Simulation summary

Calculations on an O vacancy with added F near the interface of HfO2 on Si(001) (6.5 Å into the amorphous HfO2 from interface 1, the upper (001) face of Si against HfO2) with DFT-HSE06 (remark: one site in one model; a lower structure may be missing; not checked against measurements) yield a binding energy (positive if bound) relative to interstitial F 6.0 Å into the amorphous HfO2 (Fermi level at the VBM of Si) of 2.25 eV and a binding energy (positive if bound) relative to interstitial F 6.0 Å into the amorphous HfO2 (Fermi level at mid-gap of Si) of 2.25 eV.